Computed values

Within r2SCAN on HSE06 geometries, Ag on C's site in C (Fd-3m) (charge +1, spin 1, about C3v symmetry, nucleus: C with 4 C at 1.53 to 1.56 Å, 2.55 Å from the atom with the most spin, mean of 3 alike) (remark: in a test radical the isotropic part was over 25% off the all-electron value) is found to have a ¹³C Fermi contact term a of 6.92 MHz and a dipolar ¹³C hyperfine coupling constant T (A∥ = a_iso + 2T) of -0.56 MHz.

Within HSE06 hybrid DFT, the B(C)-Si(C) associate in 4H-SiC (4H polytype, charge 0, spin 1/2, on the quasi-cubic site of C and the quasi-cubic site of C, about C1 symmetry, nucleus: C with 4 Si at 1.88 to 1.90 Å, 6.15 Å from the atom with the most spin) is found to have a ¹³C Fermi contact term a of 14.1 MHz, a dipolar ¹³C hyperfine coupling constant T (A∥ = a_iso + 2T) of 4.07 MHz, a net spin within the atom's Voronoi cell of 0.040 electrons, an atomic s spin population ρ_s (PAW sphere) of 0.003 electrons and a site-projected net spin of p character (PAW sphere) of 0.021 electrons.

Within PBEsol on HSE06 geometries, the C(Al)-Si(Al) associate in α-Al2O3 (charge -1, spin 1/2, about C1 symmetry, nucleus: C with 2 O at 1.41 to 1.43 Å and 1 Si at 1.79 Å, part of the defect and with the most spin) is found to have a ¹³C Fermi contact term a of 392 MHz, a dipolar ¹³C hyperfine coupling constant T (A∥ = a_iso + 2T) of 70.7 MHz and a net spin within the atom's Voronoi cell of 0.657 electrons.

The C(O)-Zr(Hf) associate in m-HfO2 (charge -1, spin 1/2, on the O site with 4 Hf at a mean 2.20 Å, about C1 symmetry, nucleus: C with 3 Hf at 2.15 to 2.27 Å and 1 Zr at 2.18 Å, part of the defect and with the most spin) was studied in r2SCAN on HSE06 geometries (remark: this charge is never the stable one; in a test radical the isotropic part was over 25% off the all-electron value), where its ¹³C Fermi contact term a equals 71.5 MHz and its dipolar ¹³C hyperfine coupling constant T (A∥ = a_iso + 2T) equals 60.0 MHz.

The C(N)-Mg(Al) associate in 2H-AlN (charge -1, spin 1/2, about C3v symmetry, nucleus: C with 3 Al at 1.91 Å and 1 Mg at 2.16 Å, part of the defect and with the most spin) was studied in DD-PBE0 on HSE06 geometries, where its ¹³C Fermi contact term a equals 26.9 MHz, its dipolar ¹³C hyperfine coupling constant T (A∥ = a_iso + 2T) equals 59.2 MHz and its net spin within the atom's Voronoi cell equals 0.674 electrons.